First-principles data

crystal; space group; method; remark; result
HfZn2Ga5; #12; r²SCAN; -; "d_NN(Zn–Ga) 2.48 angstrom; d_NN(Hf–Ga) 2.77 angstrom"
Sc3Pt; Cmcm; r²SCAN; -; d_NN(Sc–Pt) 2.72 angstrom
Am3CmV4O16; #21; r²SCAN; -; "d_NN(V–O) 1.71 angstrom; d_NN(Am–O) 2.39 angstrom; nearest-neighbour distance d(Cm–O) 2.39 angstrom"
LaRh2GeBi; #129; r²SCAN; -; "d_NN(Rh–Ge) 2.49 angstrom; d_NN(Rh–Bi) 2.68 angstrom; d_NN(La–Ge) 3.25 angstrom"
Nb2CSeS; #156; r²SCAN+rVV10; -; "d_NN(Nb–C) 2.23 angstrom; d_NN(Nb–S) 2.49 angstrom; d_NN(Nb–Se) 2.62 angstrom"
Cs2AgH3; #15; r²SCAN; -; "d_NN(Ag–H) 1.79 angstrom; d_NN(Cs–H) 3.11 angstrom"
Sm(IO3)3·2H2O; #2; r²SCAN+rVV10; -; "d_NN(H–O) 0.97 angstrom; d_NN(I–O) 1.80 angstrom; d_NN(Sm–O) 2.38 angstrom"
Ra4CaCu2O6(CO3); #38; r²SCAN; Its Cu is formally divalent, but has no moment here. Opposed spins weren't tried, and may lie lower and have a far wider gap, so this state and its values may be false; "d_NN(C–O) 1.29 angstrom; d_NN(Cu–O) 1.81 angstrom; d_NN(Ca–O) 2.26 angstrom; d_NN(Ra–O) 2.83 angstrom"
Cs2ScBr5; I4mm; r²SCAN+rVV10; -; "d_NN(Sc–Br) 2.46 angstrom; d_NN(Cs–Br) 3.73 angstrom"
RbMn2PuCl8; #155; r²SCAN+U+rVV10; -; "d_NN(Mn–Cl) 2.28 angstrom; d_NN(Pu–Cl) 2.74 angstrom; d_NN(Rb–Cl) 3.65 angstrom"
CaGaIO6; #163; r²SCAN; -; "d_NN(I–O) 1.88 angstrom; d_NN(Ga–O) 1.98 angstrom; d_NN(Ca–O) 2.38 angstrom"
Mn(H2PO4)2·2H2O; #14; r²SCAN+U+rVV10; -; "d_NN(H–O) 0.99 angstrom; d_NN(P–O) 1.51 angstrom; d_NN(Mn–O) 2.16 angstrom"
C16H8BrClF3NO; #2; r²SCAN+rVV10; -; d_NN(C–Br) 1.87 angstrom
C10H14CoN2O10P2; #14; r²SCAN+rVV10; -; "d_NN(H–O) 0.98 angstrom; d_NN(H–C) 1.08 angstrom; d_NN(N–O) 1.32 angstrom; d_NN(N–C) 1.35 angstrom; d_NN(P–O) 1.49 angstrom; d_NN(Co–O) 2.07 angstrom"
TaNi8; #139; r²SCAN; -; "smallest nickel–nickel separation d_min 2.46 angstrom; d_NN(Ta–Ni) 2.53 angstrom"
TiVFe; Cmcm; r²SCAN; -; "d_NN(Ti–Fe) 2.53 angstrom; d_NN(V–Fe) 2.55 angstrom"